DFT results

HISS gives EuZnCuGa2 [I212121] (remark: doubtful: it includes the strain energy of another functional's geometry) an energy relative to the composition-weighted average of EuCu2Ga2 and EuZn2Ga2 in their P4/nmm forms of 0.433 meV atom⁻¹.